Calculated properties

the gas-phase reaction In(vinyl)Cl2 → InHCl2 + C2H2; ωB97M-V//PBE0-D3(BJ) (remark: not checked against measurements); activation enthalpy at 298 K (one step) 254.3 kJ/mol; Gibbs energy of activation at 298 K and 1 bar (one step) 255 kJ/mol; Gibbs energy of activation at 500 K and 1 bar (one step) 255 kJ/mol; Gibbs energy of activation at 700 K and 1 bar (one step) 254 kJ/mol
gas-phase reaction Ge(tBu)Cl3 → GeHCl3 + Me2C=CH2; CCSD(T)//PBE0-D3(BJ) (remark: not checked against measurements); activation enthalpy at 298 K (one step) 366.3 kJ/mol
gas-phase reaction PH2(NEt2) → PH + HNEt2; PBE0-D3(BJ) (remark: not checked against measurements; the products need a change of spin); activation enthalpy at 298 K (one step) 203.3 kJ/mol; activation entropy at 298 K and 1 bar (one step) -3 J/(mol K)
gas-phase reaction Zr(NMe2)4 + NH3 → Zr(NH2)(NMe2)3 + HNMe2; PBE0-D3(BJ) (remark: not checked against measurements; the saddle lies below the separated products; the barrier from the reactants' complex may be much higher); activation enthalpy at 298 K (one step, from separated reactants) 5.3 kJ/mol; activation entropy at 298 K and 1 bar (one step, from separated reactants) -170 J/(mol K)
gas-phase proton-transfer reaction Al(C2H5)3 + CH3OH → Al(C2H5)2(CH3O) + C2H6; PBE0-D3(BJ)//ωB97X-D3(BJ) (remark: the same calculation in ωB97M-V missed its lab check on activation energies); activation enthalpy at 298 K (from separated reactants, singlet path) -31.4 kJ/mol
gas-phase reaction Zr(OEt)4 + HF → ZrF(OEt)3 + EtOH; ωB97M-V//PBE0-D3(BJ) (remark: not checked against measurements; the reactants first form a complex; the barrier from the reactants' complex may be much higher); activation enthalpy at 298 K (one step, from separated reactants) -43.6 kJ/mol; Gibbs energy of activation at 298 K and 1 bar (one step, from separated reactants) -1 kJ/mol; Gibbs energy of activation at 500 K and 1 bar (one step, from separated reactants) 29 kJ/mol; Gibbs energy of activation at 700 K and 1 bar (one step, from separated reactants) 59 kJ/mol
the gas-phase reaction Al(CH3)2I → Al(CH2)I + CH4; ωB97M(2)//PBE0-D3(BJ) (remark: the same calculation in ωB97M-V missed its lab check on main-group barriers); activation enthalpy at 298 K (one step) 341.3 kJ/mol
gas-phase ligand exchange WH2Cp2 + AlCl3 → WHCp2Cl + AlHCl2; PBE0-D3(BJ)//ωB97X-D3(BJ) (remark: not checked against measurements; the saddle lies below the separated products); activation enthalpy at 298 K (from separated reactants, singlet path) 29.7 kJ/mol
gas-phase reaction Al(iPr)3 → AlH(iPr)2 + propene; PBE0-D3(BJ) (remark: the same calculation in ωB97M-V missed its lab check; the saddle lies below the separated products); activation enthalpy at 298 K (one step) 108.1 kJ/mol; activation entropy at 298 K and 1 bar (one step) -23 J/(mol K)
gas-phase reaction Mo(OiPr)6 + NH3 → Mo(NH2)(OiPr)5 + iPrOH; ωB97M-V//PBE0-D3(BJ) (remark: not checked against measurements; the barrier from the reactants' complex may be much higher); activation enthalpy at 298 K (one step, from separated reactants) 90.9 kJ/mol; Gibbs energy of activation at 298 K and 1 bar (one step, from separated reactants) 147 kJ/mol; Gibbs energy of activation at 500 K and 1 bar (one step, from separated reactants) 184 kJ/mol; Gibbs energy of activation at 700 K and 1 bar (one step, from separated reactants) 219 kJ/mol
gas-phase reaction SiMe3(NEt2) + H2O → SiMe3(OH) + HNEt2; ωB97M(2)//PBE0-D3(BJ) (remark: not checked against measurements; the barrier from the reactants' complex may be much higher); activation enthalpy at 298 K (one step, from separated reactants) 85.0 kJ/mol
gas-phase reaction TiCp2Cl2 + HF → TiCpFCl2 + CpH; ωB97M(2)//PBE0-D3(BJ) (remark: not checked against measurements; the barrier from the reactants' complex may be much higher); activation enthalpy at 298 K (one step, from separated reactants) 144.5 kJ/mol
gas-phase reaction Sb(NMe2)3 + HF → SbF(NMe2)2 + HNMe2; CCSD(T)//PBE0-D3(BJ) (remark: not checked against measurements; the reactants first form a complex; the barrier from the reactants' complex may be much higher); activation enthalpy at 298 K (one step, from separated reactants) -35.9 kJ/mol
gas-phase reaction MoH2Cp2 + SiH3NHSiH3 → MoH(N(SiH3)2)Cp2 + H2, second reactant: a molecular model of an imide bridge; surface modeled: silicon nitride; ωB97M-V//ωB97X-D3(BJ) (remark: not checked against measurements); activation enthalpy at 298 K (from separated reactants, singlet path) 224.1 kJ/mol
gas-phase reaction Al(dmap)(CH3)2 → Al(CH3N(CH3)CHCH(CH3)O)(CH3) + CH4, dmap: 1-dimethylamino-2-propoxide; PBE0-D3(BJ) (remark: the same calculation in ωB97M-V missed its lab check on main-group barriers); activation enthalpy at 298 K (one step) 249.3 kJ/mol; activation entropy at 298 K and 1 bar (one step) -5 J/(mol K)
gas-phase protolysis Pt(acac)2 + HCOOH → Pt(HCOO)(acac) + Hacac, Hacac: acetylacetone (enol), acac: acetylacetonate; r²SCAN-D4//ωB97X-D3(BJ) (remark: the same calculation in ωB97M-V missed its lab check on activation energies; the saddle lies below the separated products; part of the path wasn't followed, so the barrier may be higher); activation enthalpy at 298 K (from separated reactants, singlet path) 44.8 kJ/mol
gas-phase reaction SiH3(NMe2) + NH3 → SiH3(NH2) + HNMe2; CCSD(T)//PBE0-D3(BJ) (remark: not checked against measurements; the barrier from the reactants' complex may be much higher); activation enthalpy at 298 K (one step, from separated reactants) 108.8 kJ/mol
the gas-phase addition CrO2Cl2 + NH3 → CrO(NH2)(OH)Cl2; PBE0-D3(BJ)//ωB97X-D3(BJ) (remark: not checked against measurements); activation enthalpy at 298 K (from separated reactants, singlet path) 128.5 kJ/mol
the gas-phase reaction ZnEt2 + H2S → ZnEt(SH) + C2H6; r²SCAN-D4//PBE0-D3(BJ) (remark: not checked against measurements; the barrier from the reactants' complex may be much higher); activation enthalpy at 298 K (one step, from separated reactants) 45.6 kJ/mol
gas-phase reaction AlHCl2 → AlCl + HCl; optB88-vdW//PBE0-D3(BJ) (remark: the same calculation in ωB97M-V missed its lab check on main-group barriers); activation enthalpy at 298 K (one step) 250.2 kJ/mol
gas-phase reaction HfCp(OtBu)3 → HfCp(OH)(OtBu)2 + Me2C=CH2; ωB97M(2)//PBE0-D3(BJ) (remark: not checked against measurements); activation enthalpy at 298 K (one step) 247.5 kJ/mol
the gas-phase reaction AlMe2Et → AlHMe2 + C2H4; ωB97M(2)//PBE0-D3(BJ) (remark: the same calculation in ωB97M-V missed its lab check); activation enthalpy at 298 K (one step) 133.9 kJ/mol
gas-phase reaction SiMe3(OMe) + NH3 → SiMe3(NH2) + MeOH; PBE0-D3(BJ) (remark: not checked against measurements; the barrier from the reactants' complex may be much higher); activation enthalpy at 298 K (one step, from separated reactants) 132.0 kJ/mol; activation entropy at 298 K and 1 bar (one step, from separated reactants) -157 J/(mol K)
the gas-phase reaction WCl5 + cyclo[NHSiH2NHSiH2] → W(cyclo[NSiH2NHSiH2])Cl4 + HCl, second reactant: a molecular model of a silazane ring of two Si; surface modeled: silicon nitride; PBE0-D3(BJ)//ωB97X-D3(BJ) (remark: not checked against measurements; a structure keeps a stray imaginary mode; strong spin-orbit coupling is left out); activation enthalpy at 298 K (from separated reactants, doublet path) -24.7 kJ/mol